Calculated properties

Within GGA-PBEsol, trigonal GaAlNAs (P3m1, trigonal) ((0001)-plane biaxial strain: -1%) is found to have an average DOS within approximately ±0.2 eV of the Fermi level of 0.139 states/eV per atom, an energy difference ΔE with respect to the unstrained lattice of 1.751 meV atom⁻¹, an average in-plane stress (σxx + σyy)/2 (tensile > 0) of -1.873 GPa and an avg. Fermi velocity vF of 4.363 10⁵ m/s.